{"formula": "Ba2AuAl4Si3", "sg": "P-4m2, #115", "xc": "r2SCAN", "principal component of the electric field gradient at the gold site [×10²¹ V/m²]": -24.8, "ηQ(Au)": 0.00}